With DFT-HSE06, we obtain for hafnium-site iron in hafnium orthosilicate (I4$_1$/amd, #141) (remark: this charge state isn't settled) a minimum Fe–O interatomic distance in charge state 0 of 2.00 Å, a Fe displacement from the ideal lattice site, charge state 0 of 0.23 Å, a minimum Fe–O interatomic distance in charge state -1 of 2.08 Å, a Fe displacement from the ideal lattice site, charge state -1 of 0.01 Å, a minimum Fe–O interatomic distance in charge state -2 of 2.13 Å and a Fe displacement from the ideal lattice site, charge state -2 of 0.16 Å.

Calculations on titanium-site iron in macedonite (lead titanium oxide) with DD-RSH-CAM (remark: this charge state isn't settled) yield a minimum Fe–O interatomic distance in charge state +4 of 1.89 Å, a Fe displacement from the ideal lattice site, charge state +4 of 0.25 Å, a minimum Fe–O interatomic distance in charge state -1 of 1.84 Å, a Fe displacement from the ideal lattice site, charge state -1 of 0.09 Å, a minimum Fe–O interatomic distance in charge state -4 of 1.93 Å and a Fe displacement from the ideal lattice site, charge state -4 of 0.23 Å.

With DFT-HSE06, we obtain for zinc-site iron in zinc(II) oxide (remark: this charge state isn't settled) a minimum Fe–O interatomic distance in charge state +1 of 1.89 Å and a Fe displacement from the ideal lattice site, charge state +1 of 0.01 Å.

With DFT-r2SCAN, we obtain for Fe on Ga's site in β-Ga2O3 (C2/m) (on the 4i site with 6 O neighbours at a mean 2.00 Å) a minimum Fe–O interatomic distance in charge state +2 of 1.82 Å, a Fe displacement from the ideal lattice site, charge state +2 of 0.02 Å, a minimum Fe–O interatomic distance in charge state 0 of 1.95 Å, a Fe displacement from the ideal lattice site, charge state 0 of 0.05 Å, a minimum Fe–O interatomic distance in charge state -1 of 1.98 Å and a Fe displacement from the ideal lattice site, charge state -1 of 0.03 Å.

With DFT-HSE06, we obtain for aluminum-site iron in α-aluminium oxide a minimum Fe–O interatomic distance in charge state -1 of 1.94 Å, a Fe displacement from the ideal lattice site, charge state -1 of 0.12 Å, a minimum Fe–O interatomic distance in charge state -2 of 2.01 Å and a Fe displacement from the ideal lattice site, charge state -2 of 0.23 Å.